First-principles data

r²SCAN gives orthorhombic Nb₄TaN₅ (Amm2) a density of electronic states g(E) within roughly 0.4 eV on either side of the Fermi level of 0.114 states/eV per atom.

GGA-PBEsol predicts that trigonal GaInCuLiO₄ (P3m1) (remark: doubtful: it includes the strain energy of another functional's geometry) has an energy of mixing ΔE_mix (reference states: Cu₂InGaO₄ and Li₂InGaO₄, both in space group P3̄m1) of -0.301 meV atom⁻¹.

GGA-PBE gives tetragonal Ga₂InAsP₂ (P4mm) a heat of formation of -0.01 eV atom⁻¹.

GGA-PBEsol gives Cd substituting for In in InGaN2 (R3m) (14.3% Cd) a computed energy of the lowest unoccupied state relative to the highest occupied state of 0.000 eV.